DFT results

SevenNet-0 (machine-learned potential) gives Rb5H4Cl (space group Immm) a bulk modulus of 13 GPa. LDA gives half-Heusler HfIrBi a bulk modulus of 161 GPa.